Calculated properties

Task: estimate the PBE result for AlNbN2 [P-3m1, No. 164] (+1.2% (0001) biaxial strain) (remark: without LO-TO splitting).
Answer: highest optical phonon frequency at Γ 670 cm⁻¹

Q: What does PBEsol give for MgCd6O7 [C2/m]?
A: The average nearest-neighbor distance at the 6-coordinate Cd site is 2.346 angstrom.